Calculations on Au on Mo's site in free-standing monolayer 2H-MoS2 with dielectric-dependent range-separated hybrid r²SCAN yield a q at E_F = E_VBM + E_g/2 of 0.00 e, a highest thermodynamically stable charge state of 1 e and a smallest stable q (signed) of -1 e.

With rev-vdW-DF2, we obtain for antimony ad-atom on a single freestanding sheet of 2H-phase WSe2 a q at E_F = E_VBM + E_g/2 of 0.00 e.

With r²SCAN+rVV10, we obtain for S-site As in free-standing 2H-WS2 single layer a q at E_F = E_VBM + E_g/2 of -1 e.